Calculated properties

We ran transition-state theory on PBEsol on a single Ti adatom at a close-packed step of Rh(100) (remark: the same calculation in r2SCAN+rVV10 missed its lab check on barriers; the prefactor is assumed, and may be tenfold off) and found that its rate per path of descending the step by exchange (25 °C) is 0.019 s⁻¹, its rate per path of descending the step by exchange (100 °C) is 13 s⁻¹, its rate per path of descending the step by exchange (250 °C) is 23000 s⁻¹ and its rate per path of descending the step by exchange (400 °C) is 1.4e+06 s⁻¹.